| Compound | Symmetry | System | Functional | Remark | Result |
|---|---|---|---|---|---|
| Se4 Sn1 Tl2 Zn1 | I-42m | - | the study of doping limits (r2SCAN, against HSE06's band edges) | - | n-type dopability limit below the conduction-band minimum (CBM) 0.36 eV |
| Cd11 Nb1 Te16 Zn4 | Fmm2 | - | r2SCAN+rVV10 | - | G 15 GPa; elastic modulus 39 GPa |
| In15 Sb16 Y1 | Cm | - | HSE06 | - | theoretical energy band gap 0.61 eV |
| Ga1 N1 O2 Zn2 | Cmc21 | (010) surface plane | DD-RSH-CAM, as a correction to r2SCAN | - | DD-RSH-CAM ionization potential of the most stable surface 7.01 eV; E_vac − E_CBM (DD-RSH-CAM) 3.85 eV |
| Na1 Pd1 Sr2 | C2/m | (001) surface plane | r²SCAN | - | E_surf 0.24 J m⁻² |
| FeAlSi | I4mm | (110) surface | r²SCAN | - | electron work function 4.32 eV |
| Ir4 Ru1 | I4/m | - | r²SCAN | - | V/N 14.1 Å³ per atom |
| C2 Co1 N2 S2 | C2/m | - | r2SCAN+U | - | net magnetization 0.00 μ_B/atom |
| Ti4CH3 | R-3m | (0001) surface | RPBE | - | DFT-RPBE adsorption energy E_ads of N -2.96 eV |
| Ca1 La2 O6 Ti1 | P21/c | (010) surface plane | r2SCAN+rVV10 | - | E_surf 1.18 J m⁻² |
| Co1 Ir4 | R-3m | - | r²SCAN | - | V/N 13.7 Å³ per atom |
| Zr5TaSi4 | P4/m | (110) surface | r2SCAN+rVV10 | - | electron work function 4.07 eV |
| ZnAl2O4 spinel | - | - | derived from HSE06, and from the study of self-trapping (r2SCAN, with the carrier's self-interaction removed), with any spin-orbit correction | - | theoretical bandgap with any SOC correction, minus the depth of the hole polaron level 4.99 eV |
| C6 Hf5 Nb1 | C2/m | - | r²SCAN | - | formation energy -1.03 eV/atom |
| Ge2 H4 Ni3 O9 | P31m | (10-13) surface plane | r2SCAN+U+rVV10 | may be polar | E_surf 1.00 J m⁻² |
| Hf1 Ni1 P1 Zr1 | P21/m | - | r²SCAN | - | calculated density 9.10 g cm⁻³; decomposition energy (negative if stable) -14 meV per atom; E_coh per atom 6.10 eV/atom; total DOS at the Fermi energy 0.46 per eV per atom |